Simulation summary

Task: estimate the r²SCAN result for Ca3AlN in Pm-3m.
Answer: density 2.284 g/cm³, mean distance to the nearest neighbour 2.650 Å, lattice constant a 4.894 Å and mean distance from the Al site to its 12 nearest neighbours 3.460 Å

Task: estimate the PET-OMAD-S (machine-learned potential) result for TiMoInC in #187 (remark: without LO-TO splitting).
Answer: top optical phonon 674 cm⁻¹